Simulation summary

Formula & System & Functional & Remark & Energy of the initial state relative to the neutral dangling bond alone and H2S in the gas [eV] & Energy of the final state relative to the neutral dangling bond alone and H2S in the gas [eV] \\
\hline
•Ga≡N3 defect near the interface of SiO$_2$ on polar-face GaN & 0.7 Å into the GaN from interface 1, the Ga face, (0001), of GaN against SiO2, total charge 0, reaction: Ga• + H2S → Ga-SH + H & r²SCAN+rVV10 & one path at one site in one model; the released atom ends up bonded, not free; not checked against measurements & -0.28 & 0.38 \\